Computed values

Task: estimate the transition-state theory on PBEsol result for isolated Ru_ad on Ir(111) with a 1/4 ML S adlayer (remark: not checked against measurements; functionals disagree on its spin; the added element's arrangement is assumed; the prefactor is assumed, and may be tenfold off).
Answer: hopping rate per path in the easiest direction at 25 °C 55 s⁻¹, hopping rate per path in the easiest direction at 100 °C 11000 s⁻¹, hopping rate per path in the easiest direction at 250 °C 5.5e+06 s⁻¹ and hopping rate per path in the easiest direction at 400 °C 1.8e+08 s⁻¹

Q: What does ωB97X-D3(BJ) give for gaseous C6F6 (name: hexafluorobenzene)?
A: The partial charge per F atom (Hirshfeld) is -0.04 e and the partial charge per C atom (Hirshfeld) is 0.04 e.

Task: estimate the r2SCAN+rVV10 result for La-doped tetragonal (P42/nmc) Hf0.5Zr0.5O2 with La on 6.25% of cation sites and compensating vacancies on 1.56% of O sites (lattice-matched to the polar phase's (111) plane under +3% biaxial strain, own minimum-energy orientation, cation disorder from a single Hf15Zr15La2O63 SQS) (remark: the tetragonal cell is distorted, and is tetragonal only on average).
Answer: average dynamical charge of La, Born (transverse) 4.26 e, average dynamical charge of Hf, Born (transverse) 5.18 e, average dynamical charge of Zr, Born (transverse) 5.33 e and average dynamical charge of O, Born (transverse) -2.64 e

Task: estimate the ωB97X-D3(BJ) result for the transition state of the gas-phase reaction Ru(C2H5)Cp(CO)2 + B(OH)(OSiH3)2 → Ru(OB(OSiH3)2)Cp(CO)2 + C2H6 (singlet path, step 2 of 2; second reactant: a molecular model of boron's hydroxyl; surface modeled: silica).
Answer: d(H–C) for the bond formed by the reaction 1.12 Å and Mayer bond order for the hydrogen–carbon bond established in the course of the reaction 0.80